{"formula": "Cu6MgAl", "sg": "P-6m2, #187", "case": "using the Cu6ZnAl cell parameters", "xc": "DFT-r2SCAN", "calculated Eg [eV]": 0.00}
{"formula": "AcLuTe3", "sg": "Cmcm, #63", "xc": "HISS", "calculated Eg [eV]": 0.98}
{"formula": "WOCl4", "sg": "P-1, #2", "xc": "rVV10", "calculated Eg [eV]": 1.79}
{"formula": "RuNi2Cu", "sg": "P-6m2", "case": "-2.25% uniaxial strain along [1-100]", "xc": "DFT-r2SCAN", "calculated Eg [eV]": 0.00}
{"formula": "NaZnTeH", "sg": "R-3m", "xc": "DFT-HSE06", "calculated Eg [eV]": 3.02}
{"formula": "LaTiNi2Zn", "sg": "I-4m2, #119", "xc": "DFT-r2SCAN", "calculated Eg [eV]": 0.00}
{"formula": "BaS", "sg": "R3m, #160", "case": "using the SrS cell parameters", "xc": "DFT-HSE06", "calculated Eg [eV]": 2.90, "experiment": "unstrained BaS (Fm-3m): band gap 4.0 eV"}
{"formula": "BaMg3Te4", "sg": "P4/mmm", "xc": "vdW-DF-cx", "calculated Eg [eV]": 0.22}